First-principles data

cubic ordered Mg₀.₇₅Cd₀.₂₅Te (P4̄3m, cubic), nitrogen on the tellurium site (NTe) / r2SCAN+rVV10 with HSE06 band edges (remark: further charges may be stable) / zero-phonon energy for electron capture at a centre of charge 0 2.37 eV / lattice relaxation energy for electron capture by the 0 charge state 0.44 eV / average vibrational quantum for electron capture by a centre of charge 0 20 meV / lower bound on the Huang–Rhys factor S for electron capture in charge state 0 22.3 / classical barrier height E_b for radiationless electron capture at defect charge 0 2.13 eV / peak photon energy emitted if electron capture by the 0 charge state is radiative 1.93 eV
tetragonal FOY, oxygen-on-fluorine antisite defect (OF) / r2SCAN with HSE06 band edges (remark: further charges may be stable) / zero-phonon energy for electron capture at a centre of charge 0 5.24 eV / lattice relaxation energy for electron capture by the 0 charge state 1.45 eV / average vibrational quantum for electron capture by a centre of charge 0 45 meV / lower bound on the Huang–Rhys factor S for electron capture in charge state 0 32.1 / classical barrier height E_b for radiationless electron capture at defect charge 0 2.46 eV / peak photon energy emitted if electron capture by the 0 charge state is radiative 3.78 eV
YAG (Y3Al5O12) (Ia-3d), interstitial O / r2SCAN with HSE06 band edges (remark: further charges may be stable) / ZPL (h⁺ capture at q = -2) 3.46 eV / reorganization energy for hole capture by the q = -2 defect 1.37 eV / mean phonon energy of the q → q + 1 hole-capture transition with q = -2 52 meV / lower bound on the Huang–Rhys factor S for hole capture in charge state -2 26.2 / classical NMP hole-capture barrier (initial charge state -2) 0.79 eV / PL peak position for radiative hole capture by the -2 charge state 2.08 eV
CdZnS2 (Pna21), Ni on Zn's site / r2SCAN with HSE06 band edges / zero-phonon energy for electron capture at a centre of charge +1 2.12 eV / lattice relaxation energy for electron capture by the +1 charge state 0.30 eV / average vibrational quantum for electron capture by a centre of charge +1 31 meV / lower bound on the Huang–Rhys factor S for electron capture in charge state +1 9.7 / classical barrier height E_b for radiationless electron capture at defect charge +1 2.75 eV / peak photon energy emitted if electron capture by the +1 charge state is radiative 1.82 eV
beta-BaF₆Zr, interstitial zirconium (Zrᵢ) / r2SCAN with HSE06 band edges (remark: further charges may be stable) / ZPL (h⁺ capture at q = +3) 5.00 eV / reorganization energy for hole capture by the q = +3 defect 1.67 eV / mean phonon energy of the q → q + 1 hole-capture transition with q = +3 51 meV / lower bound on the Huang–Rhys factor S for hole capture in charge state +3 32.7 / classical NMP hole-capture barrier (initial charge state +3) 1.66 eV / PL peak position for radiative hole capture by the +3 charge state 3.33 eV
monoclinic BaMg₃N₄Ti (Cm, monoclinic), niobium on the titanium site (NbTi) / r2SCAN with HSE06 band edges / ZPL (h⁺ capture at q = 0) 2.72 eV / reorganization energy for hole capture by the q = 0 defect 0.53 eV / mean phonon energy of the q → q + 1 hole-capture transition with q = 0 73 meV / lower bound on the Huang–Rhys factor S for hole capture in charge state 0 7.3 / classical NMP hole-capture barrier (initial charge state 0) 2.27 eV / PL peak position for radiative hole capture by the 0 charge state 2.19 eV
CuAlTeSe (Cc), Fe on Cu's site / r2SCAN with HSE06 band edges / zero-phonon energy for electron capture at a centre of charge +1 1.24 eV / lattice relaxation energy for electron capture by the +1 charge state 0.13 eV / average vibrational quantum for electron capture by a centre of charge +1 31 meV / lower bound on the Huang–Rhys factor S for electron capture in charge state +1 4.2 / classical barrier height E_b for radiationless electron capture at defect charge +1 2.38 eV / peak photon energy emitted if electron capture by the +1 charge state is radiative 1.11 eV
NaYRuH6 (F-43m), Ru on Y's site / r2SCAN with HSE06 band edges (remark: further charges may be stable) / zero-phonon energy for electron capture at a centre of charge +1 2.15 eV / lattice relaxation energy for electron capture by the +1 charge state 0.68 eV / average vibrational quantum for electron capture by a centre of charge +1 60 meV / lower bound on the Huang–Rhys factor S for electron capture in charge state +1 11.5 / classical barrier height E_b for radiationless electron capture at defect charge +1 0.78 eV / peak photon energy emitted if electron capture by the +1 charge state is radiative 1.46 eV
trigonal AlO₆TeY (P3̄1c, trigonal), nitrogen on the oxygen site (NO) / r2SCAN with HSE06 band edges (remark: further charges may be stable) / ZPL (h⁺ capture at q = -1) 3.05 eV / reorganization energy for hole capture by the q = -1 defect 1.22 eV / mean phonon energy of the q → q + 1 hole-capture transition with q = -1 61 meV / lower bound on the Huang–Rhys factor S for hole capture in charge state -1 20.0 / classical NMP hole-capture barrier (initial charge state -1) 0.69 eV / PL peak position for radiative hole capture by the -1 charge state 1.84 eV
rhombohedral ordered Hg₀.₂₅Cd₀.₇₅Cl₂ (R3̄m, rhombohedral), missing mercury atom (VHg) / r2SCAN+rVV10 with HSE06 band edges (remark: further charges may be stable) / zero-phonon energy for electron capture at a centre of charge 0 2.39 eV / lattice relaxation energy for electron capture by the 0 charge state 2.69 eV
InAlP2 (I-42d), V on In's site / r2SCAN with HSE06 band edges / ZPL (h⁺ capture at q = -1) 1.91 eV / reorganization energy for hole capture by the q = -1 defect 0.18 eV / mean phonon energy of the q → q + 1 hole-capture transition with q = -1 32 meV / lower bound on the Huang–Rhys factor S for hole capture in charge state -1 5.7 / classical NMP hole-capture barrier (initial charge state -1) 4.02 eV / PL peak position for radiative hole capture by the -1 charge state 1.72 eV
cubic ordered Mg₀.₇₅Zn₀.₂₅S (P4̄3m, cubic), lithium on the magnesium site (LiMg) / r2SCAN with HSE06 band edges / zero-phonon energy for electron capture at a centre of charge 0 2.97 eV / lattice relaxation energy for electron capture by the 0 charge state 0.80 eV / average vibrational quantum for electron capture by a centre of charge 0 30 meV / lower bound on the Huang–Rhys factor S for electron capture in charge state 0 26.8 / classical barrier height E_b for radiationless electron capture at defect charge 0 1.45 eV / peak photon energy emitted if electron capture by the 0 charge state is radiative 2.16 eV
mullite-type Al₄Bi₂O₉, fluorine on the oxygen site (FO), Wyckoff position 4g (0.14, 0.07, 0) / r2SCAN with HSE06 band edges (remark: further charges may be stable) / ZPL (h⁺ capture at q = 0) 3.53 eV / reorganization energy for hole capture by the q = 0 defect 1.19 eV / mean phonon energy of the q → q + 1 hole-capture transition with q = 0 42 meV / lower bound on the Huang–Rhys factor S for hole capture in charge state 0 28.3 / classical NMP hole-capture barrier (initial charge state 0) 1.16 eV / PL peak position for radiative hole capture by the 0 charge state 2.34 eV
triclinic C₂₀H₁₀F₂N₂O₂ (P1̄, triclinic), sulfur on the fluorine site (SF) / r2SCAN+rVV10 with HSE06 band edges / ZPL (h⁺ capture at q = -1) 2.04 eV / reorganization energy for hole capture by the q = -1 defect 0.16 eV / PL peak position for radiative hole capture by the -1 charge state 1.88 eV / photoluminescence linewidth at 300 K for recombination of a valence-band hole with the defect in charge state -1 0.21 eV
KNdS2 (R-3m), N on S's site / r2SCAN+rVV10 with HSE06 band edges (remark: further charges may be stable) / zero-phonon energy for electron capture at a centre of charge 0 2.19 eV / lattice relaxation energy for electron capture by the 0 charge state 0.58 eV / average vibrational quantum for electron capture by a centre of charge 0 27 meV / lower bound on the Huang–Rhys factor S for electron capture in charge state 0 21.1 / classical barrier height E_b for radiationless electron capture at defect charge 0 1.12 eV / peak photon energy emitted if electron capture by the 0 charge state is radiative 1.61 eV
triclinic CsSe₃Sn (P1̄, triclinic), arsenic on the selenium site (AsSe), crystallographic site 2i, (x, y, z) = (0.19, 0.62, 0.61) / r2SCAN+rVV10 with HSE06 band edges / ZPL (h⁺ capture at q = -1) 1.37 eV / reorganization energy for hole capture by the q = -1 defect 0.36 eV / mean phonon energy of the q → q + 1 hole-capture transition with q = -1 20 meV / lower bound on the Huang–Rhys factor S for hole capture in charge state -1 18.0 / classical NMP hole-capture barrier (initial charge state -1) 0.70 eV / PL peak position for radiative hole capture by the -1 charge state 1.01 eV